Simulation summary

r2SCAN predicts that Na4Nb4Mo5O27 (C2) has an atomic volume of 12.9 Å3/atom.

PBEsol predicts that Zr5PdBi3 (P63/mcm) has a mean linear thermal expansion coefficient at 300 K (full QHA, PBEsol) of 11.5 ppm/K and a PBEsol percentage of the other modes' thermal expansion cancelled at 300 K by phonons that stiffen on expansion of 0.0 %.

r2SCAN with spin-orbit coupling gives PbMgZn2Te4 (R3m) a linear-in-k spin-splitting parameter of the valence band edge from r²SCAN of 1.47 eV Å and a valley splitting at the valence band maximum (r2SCAN) of 0.000 meV.

a fit to the RPA's screening (on r2SCAN's bands) gives ZnBr3Cl (Pmma) a reciprocal screening length of 1.19 Å⁻¹.